Simulation summary

[harmonic transition-state theory on optB88-vdW//rev-vdW-DF2] reaction Ni(CO)3* → Ni(CO)2* + CO* on Al/Ni-terminated NiAl(110) precovered with 5.3 Al(CH3) per nm², surface cell area 0.94 nm² (remark: the same calculation in rev-vdW-DF2 missed its lab check on clean surfaces' barriers; the barrier may be too low, as DFT didn't follow the whole path): log10 of the forward rate constant in s⁻¹ (200 °C) = 9.9, log10 of the forward rate constant in s⁻¹ (300 °C) = 10.4, log10 of the forward rate constant in s⁻¹ (400 °C) = 10.8, log10 of the backward rate constant in s⁻¹ (300 °C, per site at unit coverages) = 3.1
[harmonic transition-state theory on r2SCAN+rVV10//rev-vdW-DF2] elementary step SiH₃Cl* → SiH₃* + Cl* on the Ni-terminated (100) surface of δ-Ni₂Si (axes b < a < c) (remark: the same calculation in rev-vdW-DF2 missed its lab check on barriers; the barrier may be too low, as DFT didn't follow the whole path; it probably has a faster way to split): log10 of the forward rate constant in s⁻¹ (200 °C) = 6.4, log10 of the forward rate constant in s⁻¹ (300 °C) = 7.5, log10 of the forward rate constant in s⁻¹ (400 °C) = 8.3, log10 of the backward rate constant in s⁻¹ (300 °C, per site at unit coverages) = 1.6, log10 of the reaction probability per collision from the gas (300 °C) = 0.0
[harmonic transition-state theory on rev-vdW-DF2] decomposition of adsorbed CHCHCHC to adsorbed C₂H₂ and adsorbed CHC on Al/Rh-terminated RhAl(110) (remark: this method missed its lab check on barriers; a much lower path may exist): log10 of the forward rate constant in s⁻¹ (200 °C) = -1.0, log10 of the forward rate constant in s⁻¹ (300 °C) = 1.5, log10 of the forward rate constant in s⁻¹ (400 °C) = 3.3, log10 of the backward rate constant in s⁻¹ (300 °C, per site at unit coverages) = 0.2
[harmonic transition-state theory on RPBE//rev-vdW-DF2] reaction Ru(cymene)(tmm)* → Ru(cyclo[C(C(CH3)2)CHCHC(CH3)CHCH])(tmm)* + H* on Ru(0001) precovered with 5.0 H per nm², 1.59 nm² cell, cymene: p-cymene, tmm: trimethylenemethane (remark: the search may have missed a lower arrangement of the layer; may be too fast, as any rise to the separated fragments isn't counted; the reactant is unbound in this method, so this means little): log10 of the forward rate constant in s⁻¹ (200 °C) = 10.3, log10 of the forward rate constant in s⁻¹ (300 °C) = 10.8, log10 of the forward rate constant in s⁻¹ (400 °C) = 11.1